Simulation summary

AuBi2La [No. 129], Ni dopant on an Au site, substitution level 1/8
functional: PBEsol
substitution energy: 0.76 eV

As4SSc5 [No. 87], P dopant on an As site, substitution level 1/16
functional: PBEsol
substitution energy: -0.31 eV

TaW2MoP4 [P3m1], Hf substituting for W (site 1 of 2), 1 in 8
functional: BEEF-vdW
remark: doubtful: it includes the strain energy of another functional's geometry
substitution energy: -1.72 eV

NaAlPO4F [C2/c], Si substituting for P, 1 in 4
functional: PET-OMat-S (machine-learned potential)
substitution energy: 1.03 eV

Bi2IO4Yb [No. 123], N dopant on an O site, substitution level 1/16
functional: GAM
remark: doubtful: it includes the strain energy of another functional's geometry
substitution energy: 4.94 eV

BaAgSb [P-6m2], Bi substituting for Sb (site 2 of 2), 1 in 12
functional: MACE-MPA-0 (machine-learned potential)
substitution energy: 0.39 eV

cubic perovskite BaMoO3, Se dopant on a Mo site, substitution level 1/8
functional: r²SCAN
remark: doubtful: the cell's symmetry or starting geometry may have kept it from a lower structure
substitution energy: 6.30 eV

Y2Rh3GaGe4 [P-4m2], Pb substituting for Ga, 1 in 4
functional: PET-OMat-S (machine-learned potential)
substitution energy: 1.48 eV

SeSn4Te3 [No. 65], P dopant on a Se site, substitution level 1/4
functional: BEEF-vdW
remark: doubtful
substitution energy: 1.29 eV

Ti5MnIr6 [P2/m], Hf substituting for Ti (next to 8 Ir and 4 Ti), 1 in 10
functional: HSE06
remark: not the ground state; doubtful: it includes the strain energy of another functional's geometry
substitution energy: 0.04 eV

Ni2PdSi3 [No. 99], Al dopant on a Si site (site 1 of 6), substitution level 1/24
functional: MS-B86bl
remark: doubtful: it includes the strain energy of another functional's geometry
substitution energy: -0.84 eV

Ti2Ni-type Hf2Rh, Sc dopant on a Hf site (6-fold site), substitution level 1/16
functional: MACE-MPA-0 (machine-learned potential)
substitution energy: 0.00 eV

FePt3Si4Y2 [No. 21], Ga dopant on a Si site (site 1 of 3), substitution level 1/12
functional: HSE06
substitution energy: 0.10 eV

AgRbSe2Zn [No. 12], Cd dopant on an Ag site, substitution level 1/6
functional: r2SCAN+rVV10
substitution energy: 0.95 eV

pyrochlore Mn2O7Sc2, Cd dopant on a Sc site, substitution level 1/8
functional: PBEsol
substitution energy: 7.27 eV

Sr5Pt2Sn [Fmmm], Ag substituting for Pt, 1 in 8
functional: BEEF-vdW
remark: doubtful: it includes the strain energy of another functional's geometry
substitution energy: 1.45 eV